Computed values

Compound  Space group  Functional  Remark  Mixing energy relative to Ba₂TiNbO₆ and Ca₂TiNbO₆ in the P4/mmm structure [meV/atom]
BaCaTiNbO₆  P4mm  DFT (LDA)  doubtful: it includes the strain energy of another functional's geometry  -1.064